| compound | symmetry | case | functional | remark | result |
|---|---|---|---|---|---|
| Tl2AlF5(010) surface | Cmcm, No. 63 | a half-occupied layer of Tl termination above F | DFT (r2SCAN) | - | scalar surface stress ½ Tr f (positive if tensile) 0.3 N/m |
| LaAlO3 | - | V_O migration, rhombohedral, 2+ charge state | RPA+ on HSE06's orbitals | not checked against measurements | activation energy for one nearest-neighbor hop (2.68 Å) 0.74 eV |
| orthorhombic Ba2SiO4 | - | silicon monovacancy | hybrid DFT (HSE06) | further charges may be stable | (−2/0) defect level above the top of the valence band 2.82 eV; (−2/0) defect level below the bottom of the conduction band 3.60 eV; (−4/−2) defect level above the top of the valence band 3.21 eV; (−4/−2) defect level below the bottom of the conduction band 3.21 eV |
| orthorhombic CaGe2O5 | - | lanthanum-for-calcium substitution, growth conditions most conducive to defect formation | r²SCAN with HSE06 band edges | - | ΔEf(q = +1) with the Fermi energy at the VBM -3.06 eV; ΔEf(q = 0) with the Fermi energy at the VBM 1.78 eV |
| rutile SnO2 | - | nitrogen–antimony defect pair (N_O–Sb_Sn) | hybrid DFT (HSE06) | N_O–Sb_Sn(+6) may not be converged; the host may rearrange around N_O–Sb_Sn(+6) | metastable (+5/+6) defect level above the top of the valence band 0.93 eV; metastable (+5/+6) defect level below the bottom of the conduction band 1.91 eV |
| ScSbSe3(001) surface | P2_1/m, No. 11 | Se termination above Se and Sb | r²SCAN+rVV10 | - | outward relaxation of surface Se atoms relative to the slab center 0.01 Å |
| BiInTeS2 | P2_1/m, No. 11 | hydrogen at an interstitial site | r²SCAN+rVV10 with HSE06 band edges | - | (−1/+1) defect level above the top of the valence band 1.40 eV; (−1/+1) defect level below the bottom of the conduction band 0.22 eV |
| Sn0.738Ge0.262O2 | P4_2/mnm, No. 136 | disordered solid solution | hybrid DFT (HSE06) | - | theoretical band-gap energy 2.9 eV |